First-principles data

## single Ru adatom on the W(110) surface whose outermost layer is one-quarter Sb
r2SCAN+rVV10 results
remark: the added element's arrangement is assumed
nearest W neighbor distance in the transition-state geometry of the most favorable hop: 2.23 Å
saddle-point height over the outermost atom of the clean surface, lowest-energy hopping path: 0.84 Å
net Bader charge at the saddle point of the lowest-energy hopping path: -0.42 e
absolute Hirshfeld spin moment of the adatom at the saddle point of the easiest hop: 0.00 μB